* MnSeS (P3m1), m/n superlattice, m = 1, n = 1: HSE06 hybrid DFT total magnetic moment per atom 1.0 Bohr magnetons per atom
* FeCoNi$_{2}$ (P4/mmm): DFT-LDA total magnetic moment per atom 1.3 Bohr magnetons per atom
* OsMnSn$_{4}$ (I422): r2SCAN meta-GGA total magnetic moment per atom 0.5 Bohr magnetons per atom
* B19 TiAu (Pmma): HSE06 hybrid DFT total magnetic moment per atom 0.7 Bohr magnetons per atom
* CoTeS (Pmn2$_{1}$): BEEF-vdW total magnetic moment per atom 0.3 Bohr magnetons per atom
* CoCuF4 (Cmmm), 1 + 1 superlattice: DFT-LDA (remark: doubtful: the run may have ended in a false, metastable or unconverged electronic or spin state) total magnetic moment per atom 0.5 Bohr magnetons per atom
* Ag2AlFeCl6I2 (P1), 1 + 1 superlattice: LDA+U total magnetic moment per atom 0.4 Bohr magnetons per atom
* Ir3NiAu (P2/m), 1 + 1 superlattice: MS0 total magnetic moment per atom 0.3 Bohr magnetons per atom
* NaCuMnTeSe (P3m1), 2 + 2 superlattice: BEEF-vdW total magnetic moment per atom 1.0 Bohr magnetons per atom
* ZrMnCoPb (F$\bar{4}$3m): HSE06 hybrid DFT (remark: not the ground state; doubtful: the cells may be in different spin or electronic states, so their differences needn't come from the stated change) total magnetic moment per atom 1.1 Bohr magnetons per atom
* Au$_{2}$MnRhS$_{4}$ (P2), m/n superlattice, m = 1, n = 1: HSE06 hybrid DFT (remark: doubtful: the cell isn't fully relaxed) total magnetic moment per atom 0.5 Bohr magnetons per atom
* MnCo$_{2}$Ga$_{4}$ (P4/mmm): MVS total magnetic moment per atom 0.5 Bohr magnetons per atom
* Ba$_{2}$Mg$_{4}$CoPt (Amm2), m/n superlattice, m = 1, n = 1: r2SCAN meta-GGA total magnetic moment per atom 0.2 Bohr magnetons per atom
* HfVSe$_{4}$ (P$\bar{3}$m1), m/n superlattice, m = 1, n = 1: DFT-LDA total magnetic moment per atom 0.2 Bohr magnetons per atom
* LaCmCl$_{6}$ (P$\bar{6}$): HSE06 hybrid DFT total magnetic moment per atom 0.9 Bohr magnetons per atom
* Cr$_{4}$AsP (P4/mmm), m/n superlattice, m = 1, n = 1: r2SCAN meta-GGA (remark: not the ground state) total magnetic moment per atom 2.2 Bohr magnetons per atom